First-principles data

compound, system, functional, remark, result
the reaction AlClI* → AlCl* + I* on Al/Sc-terminated Al3Sc(111), -, RPBE//rev-vdW-DF2, -, "intrinsic activation energy of the surface step, from the adsorbed reactant 0.05 eV"
the reaction Ir(CH2CHCH2)3* → Ir(CH2CHCH2)2* + CH2CHCH2* on Al/Ir-terminated IrAl(110), -, rev-vdW-DF2, "this method missed its lab check; only an estimate, as no saddle converged", "intrinsic activation energy of the surface step, from the adsorbed reactant 0.74 eV; ETS relative to the gas-phase reactant 0.01 eV"
dissociation of adsorbed CH4 into adsorbed CH3 and H on CH-precovered Ir(111) (7.8 CH per nm²), in-plane cell area 1.03 nm², optB88-vdW//rev-vdW-DF2, the same calculation in rev-vdW-DF2 missed its lab check on clean surfaces' barriers, "intrinsic activation energy of the surface step, from the adsorbed reactant 1.22 eV; Ea,rev (from separately adsorbed products) 0.84 eV; ETS relative to the gas-phase reactant 1.00 eV; change in transition-state energy from the clean surface, with both energies relative to the gas 0.49 eV"
reaction Al(dmap)I2* → Al(dmap)I* + I* on Al-terminated θ-CuAl2(001), dmap: 1-dimethylamino-2-propoxide, RPBE//rev-vdW-DF2, -, "intrinsic activation energy of the surface step, from the adsorbed reactant 0.01 eV; ETS relative to the gas-phase reactant -0.61 eV"